Simulation summary

Crystal, System, Theory, Remark, Result
elementary step SiF4* + * → SiF3* + F* on Pt(111), -, harmonic transition-state theory on rev-vdW-DF2, this method missed its lab check on barriers, "log10 of the forward rate constant in s⁻¹ (200 °C) -0.1; log10 of the forward rate constant in s⁻¹ (300 °C) 1.9; log10 of the forward rate constant in s⁻¹ (400 °C) 3.4; log10 of the backward rate constant in s⁻¹ (300 °C, per site at unit coverages) 10.7; log10 of the reaction probability per collision from the gas (300 °C) -11.3"
reaction IrCl(CO)3* → IrCl(CO)2* + CO* on Si-terminated IrSi(011) (axes b < a < c) precovered with 3.8 N(CH3)2 per nm², lateral cell area: 1.57 nm², harmonic transition-state theory on rev-vdW-DF2, "this method missed its lab check on clean surfaces' barriers; it may split as it lands; the saddle has no imaginary mode on a rigid slab; may be too fast, as any rise to the separated fragments isn't counted", log10 of the forward rate constant in s⁻¹ (200 °C) 12.2; log10 of the forward rate constant in s⁻¹ (300 °C) 12.3; log10 of the forward rate constant in s⁻¹ (400 °C) 12.3
reaction chd* → cyclo[CH2CHCHCHCHCH]* + H* on Ru(0001) precovered with 1.9 (MeCp) per nm², "1.59 nm² cell, chd: 1,3-cyclohexadiene", harmonic transition-state theory on optB88-vdW//rev-vdW-DF2, "the same calculation in rev-vdW-DF2 missed its lab check on clean surfaces' barriers; may be too fast, as any rise to the separated fragments isn't counted", log10 of the forward rate constant in s⁻¹ (200 °C) 11.0; log10 of the forward rate constant in s⁻¹ (300 °C) 11.3; log10 of the forward rate constant in s⁻¹ (400 °C) 11.6
surface reaction Al(CH3)2Cl* → Al(CH3)2* + Cl* on aluminum-terminated Al3Ta(110) precovered with 8.6 CH3O/nm², lateral cell area: 1.4 nm², harmonic transition-state theory on rev-vdW-DF2, "this method missed its lab check on clean surfaces' barriers; an adsorbed state may be short-lived; the layer has a lower arrangement that the search missed; the saddle has no imaginary mode on a rigid slab; the surface itself rearranges; the layer rearranges into a higher form than its reference, and a lower one may exist; may be too fast, as any rise to the separated fragments isn't counted", log10 of the forward rate constant in s⁻¹ (200 °C) -12.6; log10 of the forward rate constant in s⁻¹ (300 °C) -8.8; log10 of the forward rate constant in s⁻¹ (400 °C) -6.1